Computed values

Al3 Ti4 in Cmmm, No. 65, neutral Vac_{Ti} (15-fold site), 28-site supercell | r2SCAN | average outward movement of the atoms coordinating the defect site 0.033 angstrom | greatest distance moved by any host atom 0.082 angstrom
ordered Sn₀.₂₅Ge₀.₇₅Se₂ in C2, No. 5 | WC | calculated largest eigenvalue gap in the neighborhood of the Fermi level 1.637 eV | calculated gap between the highest occupied and lowest unoccupied levels 1.637 eV
Nb4Fe2NiPtSn4 in I-4 | PBEsol | compression modulus 170 GPa
Al2PAs in P21/m | PBEsol | volume per atom 22.3 Å³/atom
In5 La6 Zn1 (010) surface in Cmmm, No. 65, film thickness 16.4 Å | HSE06 (remark: doubtful: the cells may differ in a second way, such as a distortion that only some of them made, so their differences needn't come from the stated change) | D(E) averaged from about 0.2 eV below to about 0.2 eV above E_F 0.353 states/eV per atom
Pd1 Pt1 (112̄0) surface in P6̄m2, No. 187, film thickness 6.8 Å | r2SCAN (remark: doubtful) | D(E) averaged from about 0.2 eV below to about 0.2 eV above E_F 1.784 states/eV per atom
Cd4 Mg1 S3 Se2 in P1, No. 1 | PBEsol | lattice parameter a 4.167 angstrom | b 4.167 angstrom | length of lattice vector c 17.18 angstrom
Y2InN in Cmcm, (110) surface, 10.3 Å film | mBEEF (remark: doubtful: it includes the strain energy of another functional's geometry) | specific surface energy 1.20 J m-2
Br6 Mg1 Rb1 Sb1 in P312, No. 149, Te_{Br}, with 16.7% tellurium | PBEsol (remark: doubtful: the k-mesh, or the interpolation on it, may be too coarse) | M_tot per cell 0.500 μ_B | maximum site-projected spin moment 0.220 μ_B
Mo1 Pt1 Ru1 W1 in Pmmm, No. 47 | r2SCAN | lattice parameter a 3.890 angstrom | b 3.897 angstrom | length of lattice vector c 3.922 angstrom | ρ_calc 16.08 g/cc | mean distance to the closest neighbouring atom 2.753 angstrom | mean separation ⟨d⟩ between tungsten and its 12 closest neighbors 2.760 angstrom
Na4 Np1 O5 in I4/m, No. 87, Cl_{O} (6-fold site), 1 in every 15 substituted | HSE06 (remark: doubtful) | calculated largest eigenvalue gap in the neighborhood of the Fermi level 1.344 eV
Hf3 Pd2 Ru1 (110) surface in P4/mmm, No. 123, film thickness 9.0 Å | r2SCAN+SOC | D(E) averaged from about 0.2 eV below to about 0.2 eV above E_F 0.672 states/eV per atom
ordered Ta₀.₅Nb₀.₅P in Pc, No. 7 | MACE-MPA-0 (machine-learned potential) | volume per atom 15.5 Å³/atom
C1 Sn1 Ta1 Zr1 (112̄0) surface in P3̄m1, No. 164, film thickness 8.2 Å | HSE12s | calculated electronic band gap 0.00 eV
Sb2 Sc2 Se3 Te3 in Cm, No. 8, nanosheet, 1 ML | rVV10 | conduction-band effective mass 0.17 m0
Zn4SeTe3 in P-43m, neutral Te-on-Se antisite, 32-atom cell | RS-DDH | calculated largest eigenvalue gap in the neighborhood of the Fermi level 2.080 eV | calculated gap between the highest occupied and lowest unoccupied levels 2.080 eV